DFT results

formula, symmetry, functional, result, measured
γ-Si3N4, Fd-3m, "an independent-particle absorption spectrum (r2SCAN, shifted to HSE06's gap)", calculated energy of the absorption threshold above the fundamental gap 1.14 eV; birefringence at 589 nm 0.000; n(589 nm) 2.18, Si3N4 (amorphous): refractive index = 2.02 (at 633 nm)
Mg4TeSe2S, P-4m2, r2SCAN+rVV10, calculated band gap 2.55 eV, -